{"formula": "YRhAl4Ge2", "sg": "R-3m", "case": "neutral Al-on-Ge antisite, 32-atom cell, from the pure elements", "xc": "DFT-r2SCAN", "E_form [eV]": 1.5}